Simulation summary

Formula & Space group & System & Method & Remark & Result \\
\hline
monoclinic MgSnAt4 & C2/m, No. 12 & 2D sheet, 1L & LDA & - & cleavage energy 0.13 J m-2 \\
monoclinic TiVW4N6 & Pm, No. 6 & neutral nitrogen-site vacancy (site 1 of 6), 24-atom supercell, elemental reference states & HSE06 & doubtful: it includes the strain energy of another functional's geometry & defect formation enthalpy ΔHf 0.87 eV \\
chalcopyrite zinc tin arsenide & - & bismuth dopant on a tin site, 1-in-8 replacement & r2SCAN & - & substitution energy 1.17 eV \\
monoclinic Y5ZrSb6 & C2/m, No. 12 & (0 1 0) face, 6.4 Å thin film & HSE06 & - & calculated electronic band gap 0.00 eV \\
Ti3NbMn4 & Pmmm & - & PET-OMat-S (machine-learned potential) & - & B0 172 GPa \\
Ti4NbAl5 & Cm & - & HISS & - & D(E) averaged from about 0.4 eV below to about 0.4 eV above EF 0.482 states/eV per atom \\
V2MoAu & P4/mmm & (110) surface, 6.6 Å film & PBEsol & - & D(E) averaged from about 0.2 eV below to about 0.2 eV above EF 1.145 states/eV per atom \\
monoclinic BaLa5Sb6 & C2/m, No. 12 & hafnium dopant on a lanthanum site (site 3 of 3), 1-in-15 replacement & HSE03 & - & D(E) averaged from about 0.4 eV below to about 0.4 eV above EF 0.320 states/eV per atom \\
tetragonal Fe2Co & I4/mmm, No. 139 & (1 1 0) face, 7.9 Å thin film & HSE12s & doubtful: the cells may be in different spin or electronic states, so their differences needn't come from the stated change & magnetic moment 2.72 μ_B/atom \\
monoclinic Pb5Cd2Se2Te5 & Cm, No. 8 & antimony dopant on a tellurium site (site 2 of 5), 1-in-15 replacement & PBEsol & - & substitution energy 1.15 eV \\
Na6AsBi & P-6m2 & (11-20) surface, 5.2 Å film & HISS & - & valence band maximum below the vacuum level 3.08 eV \\
Mo6GaSi & Pm-3 & Al substituting for Si, 1 in 4 & MACE-MPA-0 (machine-learned potential) & - & substitution energy 0.28 eV \\
orthorhombic MgZn3O4 & Cmcm, No. 63 & (1 0 0) face, 7.8 Å thin film & vdW-DF2 & doubtful: it includes the strain energy of another functional's geometry & surface energy per unit area 2.54 J m-2 \\
Ta4Al2CN & P-3m1 & neutral N vacancy, 32-atom cell & r2SCAN & - & avg. 1NN radial relaxation around the defect (+ outward, − inward) -0.098 angstrom; displacement d_max of the most displaced host atom 0.110 angstrom \\
trigonal RuCo2Ag & P3m1, No. 156 & neutral interstitial nitrogen atom, 36 atoms per supercell & PBEsol & - & D(E) averaged from about 0.4 eV below to about 0.4 eV above EF 0.998 states/eV per atom; DOS spin polarization near EF -9.82 %; total spin moment per cell 23.51 μB; largest local magnetic moment (spin contribution) 1.699 μB \\
monoclinic W4MoS7Se3 & Cm, No. 8 & 2D sheet, 1L & HSE06+D3(BJ) & doubtful & valence band maximum below the vacuum level 6.02 eV \\
orthorhombic Mn3Fe2Co & Cmm2, No. 35 & (0 1 0) face, 3.9 Å thin film & HSE12 & - & calculated electronic band gap 0.00 eV \\
Ag4Cu3Al & R3m & (11-20) surface, 7.0 Å film & LDA & doubtful: it includes the strain energy of another functional's geometry & surface energy per unit area 1.59 J m-2 \\
tetragonal BeGaAlSe4 & I-4, No. 82 & indium dopant on an aluminum site, 1-in-8 replacement & MACE-MPA-0+D3(BJ) (machine-learned potential) & - & substitution energy 0.90 eV \\
monoclinic VSnS4 & P2_1/c, No. 14 & - & PBEsol+DMFT & - & maximum long-time d-shell magnetic moment in the paramagnetic phase 1.378 μB; highest instantaneous on-site magnetic moment of the d electrons 2.178 μB; mass enhancement m*/m 3.038 \\
tetragonal YCu4 & I4/mmm, No. 139 & (0 0 1) face, 8.9 Å thin film & PBEsol & - & surface energy per unit area 1.30 J m-2 \\
monoclinic AgCu2 & Cm, No. 8 & - & r2SCAN & - & a-axis length 3.946 angstrom; b 3.943 angstrom; c-axis lattice parameter 15.64 angstrom \\
C14 Laves phase ScTc2 & P63/mmc & (10-10) surface, 13.5 Å film & HSE06 & doubtful: it includes the strain energy of another functional's geometry & surface energy per unit area 2.26 J m-2 \\
Ca2In2Bi3 & - & (001) film, about 10 Å thick ({0001} on the underlying hexagonal axes), with Tl for the outermost In & PBEsol & - & calculated electronic band gap 0.00 eV \\